DFT results

| formula | symmetry | case | functional | d(B–Ge) for the 2 closest Ge atoms [angstrom] | force constant k of the B–Ge stretch (2 nearest Ge atoms) [eV/Å²] | d(B–Ge) for the 3rd–5th nearest Ge atoms [angstrom] | B–Ge bond-stretching force constant k (3rd–5th closest Ge atoms) [eV/Å²] |
|---|---|---|---|---|---|---|---|
| diamond-cubic Ge | Fd-3m | interstitial B, charge +1 | r2SCAN meta-GGA | 2.15 | 5.9 | 2.35 | 1.7 |